At the SevenNet-l3i5+D3(BJ) (machine-learned potential) level, Y₂SeO₅ [No. 39] (at the lattice parameters of Bi₂SeO₅) shows a lowest optical phonon at the zone centre (negative if imaginary) of -85.43 cm⁻¹.

According to r2SCAN+rVV10+SOC, V2SSe2Te [P3m1] has a density of states within about 0.2 eV of the Fermi level of 0.561 states/eV per atom, a largest spin moment on one atom of 1.451 μB and a largest orbital moment on one atom, in size of 0.028 μB.

At the DFT (PBEsol) level, zinc-blende BeS (under uniaxial strain of +2% in the [110] direction) shows a lowest optical phonon at the zone centre (negative if imaginary) of 556.3 cm⁻¹, a mean lattice thermal conductivity at 300 K of 160.3 W/(m K) and a mean lattice thermal conductivity at 300 K with a single isotope of each element of 174.7 W/(m K).

According to HSE06 hybrid DFT, Ti4Cr [I4/m] (+3% biaxial strain in the (001) plane, other dimensions held) has a theoretical band gap of 0.00 eV.

According to rVV10, Pb2SnBr6 [R-3m] (remark: without LO-TO splitting) has a highest zone-center phonon of 153 cm-1.

According to DFT-LDA, zinc-blende CdSe ((110) in-plane biaxial strain of -3%) has an energy relative to the unstrained cell of 12.40 meV/atom and a mean in-plane stress, positive in tension of -2.368 GPa.

According to rev-vdW-DF2, CuCd₂AlS₄ (copper cadmium aluminum sulfide) [No. 82] has an electron effective mass of 0.13 m_e.

At the v2-sregTM level, Ba₃Sb₂ (barium antimonide) [No. 164] shows an electron effective mass of 0.39 m_e.

According to SevenNet-l3i5 (machine-learned potential), Nb6RuAu [Pm-3] has a lowest optical phonon at the zone centre (negative if imaginary) of 74.76 cm⁻¹.

At the SG4 level, MoPt2-type VPt₂ ((010) in-plane biaxial strain of -1.5%) shows a density of states within about 0.2 eV of the Fermi level of 0.646 states/eV per atom, a mean Fermi velocity of 4.981 10⁵ m/s, an energy relative to the unstrained cell of 7.737 meV/atom and a mean in-plane stress, positive in tension of -5.840 GPa.

According to PET-MAD-S 1.6 (machine-learned potential), In₂GaTe₃ (indium gallium telluride) [No. 164] ((0001) in-plane biaxial strain of +1%) has an energy relative to the unstrained cell of 1.017 meV/atom and a mean in-plane stress, positive in tension of 0.558 GPa.

According to SOGGA11, MnPt2Ni9 [P-3m1] has a magnetic moment of 0.83 μB/atom.